Calculated properties

DFT (r2SCAN) run on Zr8C3N4 in C2/m finished: avg. Bader vol. (Zr) = 13.1 Å^3, avg. Bader vol. (C) = 14.7 Å^3, avg. Bader vol. (N) = 12.8 Å^3
r2SCAN+rVV10 run on C4H2N2NiO5S in P21 finished: avg. Bader vol. (Ni) = 8.8 Å^3, avg. Bader vol. (C) = 6.6 Å^3, avg. Bader vol. (O) = 15.5 Å^3, avg. Bader vol. (N) = 12.7 Å^3, avg. Bader vol. (H) = 1.5 Å^3, avg. Bader vol. (S) = 18.5 Å^3
DFT (r2SCAN) run on NaVN2 in I-42d finished: avg. Bader vol. (Na) = 9.1 Å^3, avg. Bader vol. (V) = 8.2 Å^3, avg. Bader vol. (N) = 18.3 Å^3
DFT (r2SCAN) run on Ca3AgAu6Ge4 in Imm2 finished: avg. Bader vol. (Ca) = 13.6 Å^3, avg. Bader vol. (Ag) = 18.8 Å^3, avg. Bader vol. (Au) = 24.0 Å^3, avg. Bader vol. (Ge) = 19.2 Å^3
DFT (r2SCAN) run on LiInGe2O6 in C2/c finished: avg. Bader vol. (Li) = 3.5 Å^3, avg. Bader vol. (In) = 11.6 Å^3, avg. Bader vol. (Ge) = 7.7 Å^3, avg. Bader vol. (O) = 15.1 Å^3
r2SCAN+rVV10 run on Tl2Cu2USe4 in C2/m finished: avg. Bader vol. (Tl) = 29.9 Å^3, avg. Bader vol. (Cu) = 13.7 Å^3, avg. Bader vol. (U) = 20.3 Å^3, avg. Bader vol. (Se) = 28.5 Å^3
r2SCAN+rVV10 run on CsHgAuSe2 in Cmme finished: avg. Bader vol. (Cs) = 37.9 Å^3, avg. Bader vol. (Hg) = 24.1 Å^3, avg. Bader vol. (Au) = 28.1 Å^3, avg. Bader vol. (Se) = 31.4 Å^3
r2SCAN+U run on Mn3O2(BO3) in Pbam finished: avg. Bader vol. (Mn) = 9.1 Å^3, avg. Bader vol. (B) = 1.6 Å^3, avg. Bader vol. (O) = 12.8 Å^3